Compound & Symmetry & Case & Theory & Result \\
\hline
PtSiS & Pca21 & temperature: 300, mass of: Si, mass: 72.6 & Boltzmann equation in the hybrid HSE06, with Si's mass set to 72.6 & ⟨κ$_l$⟩ (300 K, BTE, HSE06, one element assigned a different mass) 30.86 W/m·K; largest eigenvalue of the κ$_l$ tensor at 300 K (Peierls–Boltzmann equation, HSE06, mass of one species rescaled) 36.47 W/m·K; HSE06 Boltzmann-transport lattice thermal conductivity κ$_l$ along the poorest-conducting direction at 300 K after mass substitution on one element 23.68 W/m·K; κ$_{ph}$ along the most conductive direction divided by κ$_{ph}$ along the least conductive at 300 K (Peierls–Boltzmann equation, HSE06, one element's mass artificially changed) 1.54; mean lattice thermal conductivity κ$_l$ at 300 K from HSE06 Boltzmann transport, with all elements monoisotopic and one assigned a different mass 31.64 W/m·K; phonon ⟨Γ/ω⟩ at 300 K (HSE06, BTE, modified mass for one element) 0.25 % \\
rhombohedral Al1 O2 Tl1 & R32, No. 155 & - & a fit to the RPA's screening (on r2SCAN's bands) & reciprocal screening length 1.29 Å⁻¹ \\